First-principles data

- MgBe$_2$S$_4$ in P2$_1$/c, No. 14: DFT (r2SCAN) density 2.37 g/cm³, energy above competing phases 68 meV/atom, cohesive energy 4.13 eV/atom
- CrV(PO$_4$)$_2$F$_2$ in P-1, No. 2: r²SCAN+U density 3.36 g/cm³, energy above competing phases 49 meV/atom
- YPtSi in Imm2: DFT (r2SCAN) density 9.16 g/cm³, cohesive energy 6.09 eV/atom, states at Fermi level 0.598 per eV per atom
- La3Cu3As4 in C2/m: DFT (r2SCAN) density 6.76 g/cm³, energy above competing phases 44 meV/atom, cohesive energy 4.59 eV/atom, states at Fermi level 0.06 per eV per atom